DFT results

S-modified Mo(110) (14.3 S nm⁻² added to the bare surface), recoil ejection of S from the surface, outermost S atom with 1 S-Mo bond to the surface, 6.231 eV recoil along the outward surface normal, 0.84 nm² cell, 0 K, single trajectory / r²SCAN molecular dynamics / kinetic energy of S along the surface normal at t = 127.18 fs: 0.26 eV